DFT results

At the r²SCAN level, the (311) surface of LiCo5S8 (space group F-43m) shows a surface energy of 0.86 J/m2. According to r²SCAN+rVV10, the (10-1) GeI2Cl2 surface (space group C2/c) has a surface energy of 0.11 J/m2. At the r²SCAN level, the (010) surface of K2SiN2 (space group Ibam) shows a surface energy of 0.39 J/m2. According to r²SCAN, the (001) TiZn2Sn surface (space group P4/mmm) has a surface energy of 1.16 J/m2. According to r²SCAN, the (103) PrMn2Si2 surface (space group I4/mmm) has a surface energy of 1.22 J/m2. According to r²SCAN, the (110) Ti2VIn surface (space group Fm-3m) has a surface energy of 1.67 J/m2. At the r²SCAN level, the (100) CaTb3Mn4O12 surface (space group Pm) shows a surface energy of 1.35 J/m2. At the r²SCAN level, the (102) Ba2P7I surface (space group P21/m) shows a surface energy of 0.25 J/m2. At the r²SCAN level, the (10-10) Y4Mg3Tl surface (space group R-3m) shows a surface energy of 1.11 J/m2. According to r²SCAN, the (111) Ni3Si surface (space group Pm-3m) (no spin) has a surface energy of 2.17 J/m2. According to r²SCAN, the (114) HfCo2B2 surface (space group I4/mmm) (no spin) has a surface energy of 3.02 J/m2. At the r²SCAN level, the (101) surface of BaIn4Se7 (space group Pmn21) shows a surface energy of 0.40 J/m2. At the r²SCAN level, the (10-11) surface of D024 TiPd3 (space group P63/mmc) shows a surface energy of 1.98 J/m2. According to r²SCAN+rVV10, the (331) cubic InP surface (space group F-43m) (remark: may be polar) has a surface energy of 1.11 J/m2. When InP (F-43m) is measured, the surface energy is 0.86 J/m² (single crystal, (110) face, indentation bend fracture). At the r²SCAN+U level, the (100) surface of CaMo2O4 (space group Fd-3m) shows a surface energy of 1.29 J/m2. At the r²SCAN level, the (10-1) Dy4Mg3Co2 surface (space group P2/m) shows a surface energy of 0.88 J/m2. According to r²SCAN, the (100) IrSb2 surface (space group P21/c) has a surface energy of 1.06 J/m2. At the r²SCAN level, the (130) V2Cr2C3 surface (space group Cmcm) shows a surface energy of 1.92 J/m2. According to r²SCAN, the (110) monoclinic ZrO2 surface (space group P21/c) has a surface energy of 1.46 J/m2. Experiment gives ZrO2 (monoclinic, P21/c) a mean surface energy of 2.9 J/m² (surface enthalpy, hydrated surface, averaged over facets, calorimetry on nanoparticles). According to r²SCAN+rVV10, the (011) surface of Si2(CN2)N2 (space group Aea2) (remark: may be polar) has a surface energy of 1.94 J/m2. According to r²SCAN, the (111) CuGaCr4Se8 surface (space group F-43m) has a surface energy of 0.65 J/m2. At the r²SCAN+rVV10 level, the (213) AgInI4 surface (space group I-4) shows a surface energy of 0.21 J/m2. At the r²SCAN level, the (010) Y3Rh surface (space group Pnma) shows a surface energy of 1.04 J/m2. At the r²SCAN+rVV10 level, the (121) surface of HgSbAs (space group I212121) (remark: perhaps lowered by a distortion) shows a surface energy of 0.40 J/m2.